First-principles data

Calculations on the (0 0 1) face of Cs₂PSe₅ [P-1] (Se termination above Cs, from the bulk band edges) with HSE06 hybrid DFT yield an electron affinity of 3.08 eV.